Relaxed structures from a DFT study of SiH3N(CH3)2 adsorbed on Si-terminated PtSi(011) (axes b < a < c) precovered with 3.8 PF3 per nm²

They can include metastable forms and reference structures, such as a clean host or a free molecule. Learned potentials proposed many of the starting structures, and made any amorphous part.

A slab (C2F18H9NP6Pt48Si49), relaxed in rev-vdW-DF2 with the first 48 atoms held:
133
Lattice="13.2958 0 0 -5.9615 11.8844 0 0 0 27.5" pbc="T T F"
Si 6.135 1.099 6
Si 12.101 1.52 6
Si 1.321 4.07 6
Si 7.286 4.491 6
Si -3.494 7.041 6
Si 2.472 7.462 6
Si 4.988 10.012 6
Si -2.342 10.433 6
Pt 3.877 0.831 6.859
Pt 8.06 2.352 6.859
Pt -0.938 3.802 6.859
Pt 3.245 5.323 6.859
Pt 7.544 6.773 6.859
Pt -1.569 8.294 6.859
Pt 2.729 9.744 6.859
Pt 6.912 11.265 6.859
Pt 10.164 0.376 7.21
Pt 1.167 1.826 7.21
Pt 5.35 3.347 7.21
Pt 9.648 4.797 7.21
Pt 0.535 6.318 7.21
Pt 4.834 7.768 7.21
Pt -4.279 9.289 7.21
Pt 0.019 10.739 7.21
Si 7.906 0.108 8.069
Si 10.422 2.658 8.069
Si 3.091 3.079 8.069
Si 5.607 5.629 8.069
Si -1.723 6.051 8.069
Si 0.793 8.601 8.069
Si 6.758 9.022 8.069
Si -4.021 11.572 8.069
Si 4.608 0.151 9.099
Si 7.124 2.701 9.099
Si -0.206 3.122 9.099
Si 2.31 5.672 9.099
Si 8.275 6.093 9.099
Si -2.505 8.643 9.099
Si 3.461 9.065 9.099
Si 5.977 11.615 9.099
Pt 0.567 0.984 9.958
Pt 4.866 2.433 9.958
Pt 9.049 3.955 9.958
Pt 0.051 5.405 9.958
Pt 4.234 6.926 9.958
Pt 8.533 8.376 9.958
Pt -0.58 9.897 9.958
Pt 3.719 11.347 9.958
Pt 6.957 0.444 10.287
Pt 11.202 1.987 10.27
Pt 2.113 3.442 10.269
Pt 6.356 4.956 10.29
Pt -2.678 6.385 10.268
Pt 1.578 7.937 10.315
Pt 5.805 9.363 10.254
Pt -3.257 10.901 10.259
Si 8.922 1.693 11.028
Si -0.686 7.582 11.038
Si 7.77 10.582 11.034
Si 2.814 1.32 11.12
Si 4.084 4.655 11.094
Si -1.943 4.251 11.247
Si 6.543 7.224 11.243
Si 1.757 10.204 11.26
Si 3.156 7.226 12.239
Si -1.633 10.21 12.224
Si -0.472 1.283 12.261
Si 5.411 1.659 12.264
Si 7.941 4.257 12.258
Si 0.629 4.649 12.323
Si 9.108 7.575 12.284
Si 4.287 10.576 12.287
Pt 10.482 1.052 12.898
Pt -3.938 9.912 12.918
Pt 7.67 1.947 13.034
Pt 5.625 4.036 13.014
Pt 9.933 5.363 13.016
Pt 5.153 8.366 12.982
Pt 6.577 10.87 13.05
Pt 1.452 2.452 13.099
Pt 0.875 6.989 13.073
Pt -1.886 7.846 13.068
Pt 0.343 11.334 13.076
Pt 3.5 0.483 13.249
Pt 2.917 4.93 13.193
Pt -1.263 3.499 13.558
Pt 7.256 6.506 13.621
Pt 2.494 9.487 13.701
Si 0.054 9.106 13.902
Si 3.737 2.807 14.089
Si 4.798 6.19 14.105
Si 8.628 0.07 14.214
Si 9.605 2.989 14.164
Si 7.467 8.991 14.229
Si -4.751 11.88 14.187
Si -1.06 5.952 14.306
P -0.7 3.246 15.742
H 5.584 1.192 15.767
H 6.203 2.866 15.772
P 7.834 6.084 15.759
P 3.076 8.988 15.82
N 4.087 2.686 16.018
H 3.328 0.713 16.13
P -0.738 9.223 16.092
P 9.187 1.374 16.203
C 5.486 2.181 16.236
P 8.076 10.402 16.2
F 0.682 3.813 16.262
F 7.801 4.601 16.299
F 9.247 6.494 16.304
F -2.271 9.101 16.338
F -0.591 1.815 16.395
F 2.748 7.553 16.389
F 4.541 9.123 16.356
H 2.119 1.978 16.49
C 3.161 1.675 16.628
H 2.671 4.938 16.615
H 5.138 5.055 16.682
F 10.268 0.387 16.842
F -1.605 3.922 16.836
F -0.466 10.576 16.832
F 6.67 10.833 16.788
F 6.949 6.726 16.895
F 7.855 0.91 17.002
Si 3.929 4.263 16.974
F 2.351 9.816 16.958
F -0.207 8.205 17.155
F 8.336 9.125 17.167
F -4.32 11.316 17.218
H 5.678 2.094 17.316
F 9.457 2.527 17.316
H 3.382 1.57 17.699
H 3.94 3.782 18.386

A slab (C2F18H9NP6Pt48Si49), relaxed in rev-vdW-DF2 with the first 48 atoms held:
133
Lattice="13.2958 0 0 -5.9615 11.8844 0 0 0 27.5" pbc="T T F"
Si 6.135 1.099 6
Si 12.101 1.52 6
Si 1.321 4.07 6
Si 7.286 4.491 6
Si -3.494 7.041 6
Si 2.472 7.462 6
Si 4.988 10.012 6
Si -2.342 10.433 6
Pt 3.877 0.831 6.859
Pt 8.06 2.352 6.859
Pt -0.938 3.802 6.859
Pt 3.245 5.323 6.859
Pt 7.544 6.773 6.859
Pt -1.569 8.294 6.859
Pt 2.729 9.744 6.859
Pt 6.912 11.265 6.859
Pt 10.164 0.376 7.21
Pt 1.167 1.826 7.21
Pt 5.35 3.347 7.21
Pt 9.648 4.797 7.21
Pt 0.535 6.318 7.21
Pt 4.834 7.768 7.21
Pt -4.279 9.289 7.21
Pt 0.019 10.739 7.21
Si 7.906 0.108 8.069
Si 10.422 2.658 8.069
Si 3.091 3.079 8.069
Si 5.607 5.629 8.069
Si -1.723 6.051 8.069
Si 0.793 8.601 8.069
Si 6.758 9.022 8.069
Si -4.021 11.572 8.069
Si 4.608 0.151 9.099
Si 7.124 2.701 9.099
Si -0.206 3.122 9.099
Si 2.31 5.672 9.099
Si 8.275 6.093 9.099
Si -2.505 8.643 9.099
Si 3.461 9.065 9.099
Si 5.977 11.615 9.099
Pt 0.567 0.984 9.958
Pt 4.866 2.433 9.958
Pt 9.049 3.955 9.958
Pt 0.051 5.405 9.958
Pt 4.234 6.926 9.958
Pt 8.533 8.376 9.958
Pt -0.58 9.897 9.958
Pt 3.719 11.347 9.958
Pt -2.672 6.441 10.242
Pt 6.967 0.507 10.323
Pt 11.143 1.961 10.287
Pt 2.15 3.444 10.295
Pt 6.338 4.932 10.261
Pt 1.547 7.89 10.254
Pt 5.809 9.408 10.255
Pt -3.263 10.86 10.267
Si -1.924 4.27 11.044
Si 6.538 7.24 11.026
Si 2.896 1.285 11.089
Si -0.679 7.582 11.129
Si 1.695 10.211 11.064
Si 7.817 10.539 11.121
Si 8.902 1.696 11.278
Si 4.099 4.624 11.258
Si 5.617 1.603 12.248
Si 4.428 10.548 12.238
Si -0.4 1.148 12.266
Si 8.096 4.108 12.296
Si 0.826 4.548 12.269
Si 3.244 7.1 12.302
Si 9.225 7.592 12.277
Si -1.528 10.081 12.31
Pt 10.073 5.383 12.877
Pt 5.206 8.366 12.913
Pt 1.642 2.373 13.025
Pt 5.736 3.881 13.004
Pt 7.3 6.296 13.041
Pt 0.922 6.836 13.011
Pt 10.529 0.94 13.071
Pt -1.134 3.308 13.069
Pt 2.4 9.278 13.132
Pt -3.869 9.828 13.119
Pt 0.45 11.354 13.093
Pt 3.661 0.356 13.16
Pt -1.746 7.82 13.233
Pt 6.737 10.775 13.237
Pt 3.13 4.927 13.621
Pt 7.966 2.059 13.755
Si 2.707 11.579 13.924
Si 1.384 0.112 14.046
Si -1.085 5.578 14.105
Si 3.949 2.579 14.168
Si 5.236 6.266 14.24
Si 7.353 8.521 14.167
Si 0.172 9.046 14.224
Si 10.11 3.352 14.309
P 2.444 5.128 15.768
H -2.061 11.023 15.835
P 7.351 2.471 15.87
F -0.409 1.317 16.086
H -3.896 8.995 16.143
P 3.182 10.931 16.117
F 1.12 4.414 16.221
P -2.263 4.804 16.156
P 6.201 7.552 16.155
F 6.915 3.898 16.345
F 2.174 6.55 16.375
F 3.54 9.443 16.398
P 0.887 0.474 16.518
F 6.177 1.64 16.515
H 3.965 0.699 16.694
F 9.604 5.071 16.842
C -2.062 11.494 16.829
F 3.39 4.566 16.894
F 7.374 6.773 16.895
F 4.306 11.661 16.909
F 8.43 2.18 16.991
F -1.6 6.017 17.025
F 6.279 8.968 16.954
F -1.672 3.668 17.101
F 1.971 11.095 17.098
F 5.038 7.048 17.178
F 1.562 1.69 17.275
H -1.168 11.152 17.381
Si -3.572 9.366 17.546
N -3.299 11.153 17.561
F 7.41 11.57 17.633
H -2.291 8.743 17.99
H 8.626 9.085 18.501
H 3.004 0.831 18.96
C -3.2 11.644 18.957
H -2.399 11.11 19.498
H -4.151 11.489 19.482

A slab (C2F18H9NP6Pt48Si49), relaxed in rev-vdW-DF2 with the first 48 atoms held:
133
Lattice="13.2958 0 0 -5.9615 11.8844 0 0 0 27.5" pbc="T T F"
Si 6.135 1.099 6
Si 12.101 1.52 6
Si 1.321 4.07 6
Si 7.286 4.491 6
Si -3.494 7.041 6
Si 2.472 7.462 6
Si 4.988 10.012 6
Si -2.342 10.433 6
Pt 3.877 0.831 6.859
Pt 8.06 2.352 6.859
Pt -0.938 3.802 6.859
Pt 3.245 5.323 6.859
Pt 7.544 6.773 6.859
Pt -1.569 8.294 6.859
Pt 2.729 9.744 6.859
Pt 6.912 11.265 6.859
Pt 10.164 0.376 7.21
Pt 1.167 1.826 7.21
Pt 5.35 3.347 7.21
Pt 9.648 4.797 7.21
Pt 0.535 6.318 7.21
Pt 4.834 7.768 7.21
Pt -4.279 9.289 7.21
Pt 0.019 10.739 7.21
Si 7.906 0.108 8.069
Si 10.422 2.658 8.069
Si 3.091 3.079 8.069
Si 5.607 5.629 8.069
Si -1.723 6.051 8.069
Si 0.793 8.601 8.069
Si 6.758 9.022 8.069
Si -4.021 11.572 8.069
Si 4.608 0.151 9.099
Si 7.124 2.701 9.099
Si -0.206 3.122 9.099
Si 2.31 5.672 9.099
Si 8.275 6.093 9.099
Si -2.505 8.643 9.099
Si 3.461 9.065 9.099
Si 5.977 11.615 9.099
Pt 0.567 0.984 9.958
Pt 4.866 2.433 9.958
Pt 9.049 3.955 9.958
Pt 0.051 5.405 9.958
Pt 4.234 6.926 9.958
Pt 8.533 8.376 9.958
Pt -0.58 9.897 9.958
Pt 3.719 11.347 9.958
Pt 6.955 0.434 10.295
Pt 11.21 1.996 10.283
Pt 2.106 3.439 10.262
Pt 6.355 4.955 10.289
Pt -2.674 6.383 10.286
Pt 1.583 7.936 10.283
Pt 5.805 9.366 10.25
Pt -3.251 10.905 10.256
Si 8.928 1.685 11.019
Si -0.687 7.61 11.009
Si 7.768 10.589 11.033
Si 2.816 1.317 11.115
Si 4.086 4.644 11.091
Si 6.541 7.224 11.234
Si -1.945 4.255 11.283
Si 1.709 10.194 11.295
Si 7.948 4.23 12.247
Si 3.16 7.215 12.234
Si -1.61 10.162 12.248
Si -0.488 1.288 12.271
Si 5.429 1.603 12.263
Si 0.646 4.618 12.327
Si 9.088 7.552 12.28
Si 4.264 10.569 12.292
Pt 10.476 1.06 12.915
Pt 0.868 6.978 12.935
Pt -3.955 9.907 12.879
Pt 7.683 1.916 13.026
Pt 5.637 3.989 12.999
Pt -1.915 7.837 13
Pt 5.149 8.358 12.966
Pt 6.555 10.867 13.045
Pt 1.451 2.427 13.092
Pt 9.909 5.328 13.057
Pt 0.314 11.281 13.145
Pt 3.499 0.455 13.228
Pt 2.936 4.891 13.19
Pt -1.244 3.556 13.644
Pt 7.241 6.488 13.61
Pt 2.443 9.461 13.668
Si 3.746 2.765 14.083
Si 4.793 6.17 14.082
Si 8.611 0.036 14.22
Si 9.599 2.991 14.172
Si -0.029 8.969 14.153
Si 7.47 8.977 14.204
Si -4.755 11.851 14.176
Si -1.02 6.033 14.279
H 5.549 1.105 15.809
H 6.196 2.77 15.751
P -0.702 3.204 15.799
P 7.768 6.019 15.756
P 3.079 8.97 15.79
N 4.078 2.632 16.007
H 3.325 0.657 16.137
P 9.161 1.366 16.214
C 5.47 2.113 16.241
P -0.556 7.602 16.205
F 4.593 8.969 16.202
P -5.179 10.346 16.184
F 0.679 3.755 16.323
F 7.61 4.537 16.272
F 9.196 6.299 16.321
F -0.59 1.751 16.39
H 2.103 1.925 16.449
F 2.681 7.572 16.404
C 3.142 1.628 16.613
H 2.654 4.885 16.603
H 5.109 5.019 16.644
F -2.039 7.932 16.656
F 10.294 0.438 16.843
F 6.693 10.629 16.822
F -1.607 3.85 16.904
F 6.921 6.725 16.881
F 2.556 9.899 16.938
F 7.858 0.852 17.019
Si 3.915 4.215 16.961
F 8.561 9.064 17.056
F 0.136 8.711 17.171
F -4.372 11.316 17.218
H 5.664 2.062 17.322
F 9.381 2.545 17.309
F -0.195 6.439 17.267
H 3.34 1.541 17.69
H 3.944 3.739 18.373

A slab (F18P6Pt48Si48), relaxed in rev-vdW-DF2 with the first 48 atoms held:
120
Lattice="13.2958 0 0 -5.9615 11.8844 0 0 0 27.5" pbc="T T F"
Si 6.135 1.099 6
Si 12.101 1.52 6
Si 1.321 4.07 6
Si 7.286 4.491 6
Si -3.494 7.041 6
Si 2.472 7.462 6
Si 4.988 10.012 6
Si -2.342 10.433 6
Pt 3.877 0.831 6.859
Pt 8.06 2.352 6.859
Pt -0.938 3.802 6.859
Pt 3.245 5.323 6.859
Pt 7.544 6.773 6.859
Pt -1.569 8.294 6.859
Pt 2.729 9.744 6.859
Pt 6.912 11.265 6.859
Pt 10.164 0.376 7.21
Pt 1.167 1.826 7.21
Pt 5.35 3.347 7.21
Pt 9.648 4.797 7.21
Pt 0.535 6.318 7.21
Pt 4.834 7.768 7.21
Pt -4.279 9.289 7.21
Pt 0.019 10.739 7.21
Si 7.906 0.108 8.069
Si 10.422 2.658 8.069
Si 3.091 3.079 8.069
Si 5.607 5.629 8.069
Si -1.723 6.051 8.069
Si 0.793 8.601 8.069
Si 6.758 9.022 8.069
Si -4.021 11.572 8.069
Si 4.608 0.151 9.099
Si 7.124 2.701 9.099
Si -0.206 3.122 9.099
Si 2.31 5.672 9.099
Si 8.275 6.093 9.099
Si -2.505 8.643 9.099
Si 3.461 9.065 9.099
Si 5.977 11.615 9.099
Pt 0.567 0.984 9.958
Pt 4.866 2.433 9.958
Pt 9.049 3.955 9.958
Pt 0.051 5.405 9.958
Pt 4.234 6.926 9.958
Pt 8.533 8.376 9.958
Pt -0.58 9.897 9.958
Pt 3.719 11.347 9.958
Pt 2.113 3.44 10.246
Pt -3.25 10.903 10.244
Pt 6.952 0.437 10.29
Pt 11.205 1.997 10.277
Pt 6.361 4.967 10.285
Pt -2.678 6.383 10.279
Pt 1.581 7.943 10.282
Pt 5.805 9.368 10.256
Si 8.922 1.684 11.016
Si -0.693 7.613 11.007
Si 7.766 10.59 11.031
Si 2.819 1.315 11.133
Si 4.098 4.633 11.089
Si -1.948 4.253 11.289
Si 6.53 7.23 11.254
Si 1.701 10.202 11.302
Si 3.153 7.21 12.233
Si -1.621 10.164 12.249
Si -0.511 1.272 12.262
Si 5.414 1.635 12.273
Si 7.947 4.246 12.259
Si 0.632 4.624 12.328
Si 9.071 7.541 12.3
Si 4.257 10.569 12.301
Pt 10.465 1.056 12.908
Pt 0.86 6.987 12.924
Pt -3.964 9.897 12.853
Pt 7.674 1.924 13.01
Pt 1.444 2.413 13.017
Pt 5.64 4.02 12.99
Pt -1.921 7.835 12.998
Pt 5.117 8.352 12.984
Pt 2.924 4.869 13.147
Pt 9.922 5.331 13.064
Pt 6.555 10.851 13.05
Pt 0.298 11.289 13.136
Pt 3.502 0.454 13.235
Pt 7.214 6.492 13.623
Pt -1.228 3.544 13.655
Pt 2.431 9.497 13.675
Si 3.765 2.746 14.146
Si 9.603 3.008 14.149
Si 4.745 6.155 14.134
Si -0.036 8.965 14.159
Si 7.479 8.974 14.233
Si -4.746 11.857 14.154
Si 8.591 0.079 14.253
Si -1.019 6.016 14.268
P -0.57 3.137 15.786
P 7.57 5.918 15.79
P 3.057 9.065 15.813
P 9.085 1.554 16.196
F 0.892 3.505 16.213
F 7.193 4.459 16.223
P -0.549 7.536 16.203
F 4.558 9.221 16.234
P -5.011 10.371 16.17
F -0.641 1.674 16.347
F 8.998 6.006 16.417
F 2.77 7.647 16.423
F -2.041 7.628 16.729
F 7.627 1.398 16.817
F -1.336 3.879 16.93
F 6.769 6.71 16.881
F 2.418 9.954 16.931
F 6.955 10.759 16.933
F 9.96 0.508 17.029
F 8.688 9.067 17.026
F -3.99 11.283 17.018
F 9.469 2.763 17.204
F 0.073 6.402 17.151
F -0.001 8.702 17.182
